Simulation summary

DFT (r2SCAN) run on PtSn4 (No. 68) finished: density of states within about 0.4 eV of the Fermi level = 0.324 states/eV per atom
HSE06@PBE run on trigonal Se (P3221), -2% uniaxial strain along [0001] finished: calculated band gap = 1.21 eV; vs lab value: unstrained Se (P3121): band gap 1.74 eV
DFT-PBE run on SrAl2ZrO6 (No. 123), at 2 GPa finished: calculated band gap = 1.73 eV
DFT-PBE run on ordered AlP0.25As0.25Sb0.5 (No. 1) finished: volume = 25.9 Å³ per atom